Computed values

DFT-HSE06 predicts that CsFePO4·6H2O in Imm2 has a calculated smallest direct band-gap energy E<sub>g</sub>,dir of 3.78 eV.